First-principles data

| formula | space group | method | result |
|---|---|---|---|
| orthorhombic MgB12C2 | - | r²SCAN, of the electrons alone, at long wavelengths | index of refraction (n) 2.720; birefringence δ 0.120 |
| Ag1 Bi1 Mg1 | F-43m, #216 | r²SCAN+rVV10 | ρ 7.73 g/cm³; energy relative to the most stable decomposition products 43 meV per atom; cohesive energy (E_coh) 2.64 eV atom⁻¹; DOS at the Fermi level 0.17 per eV per atom |